Calculated properties

[DFT (LDA)] Ba2CoB2O6 in R-3m, +3.6% biaxial strain in the (0001) plane, other dimensions held (remark: doubtful: the average over energy may be far from the value at the Fermi level itself, and can even change the other way): density of states within about 0.4 eV of the Fermi level = 0.352 states/eV per atom
[vdW-DF-cx] PbAs in C2/m: density of states within about 0.4 eV of the Fermi level = 0.227 states/eV per atom